ωB97M-V//ωB97X-D3(BJ) predicts that gaseous MnCp(CO)(PH3) (name: carbonyl(cyclopentadienyl)(phosphine)manganese) has a Mn 3d share of the extra electron's orbital in the relaxed anion of 65 %, a C 2p share of the extra electron's orbital in the relaxed anion of 12 %, a H 1s share of the extra electron's orbital in the relaxed anion of 10 %, a P 3p share of the extra electron's orbital in the relaxed anion of 6 %, a share of the extra electron's orbital in the relaxed anion that lies outside the free atoms' occupied shells of 5 % and a root-mean-square radius of the extra electron's orbital in the relaxed anion of 1.6 Å.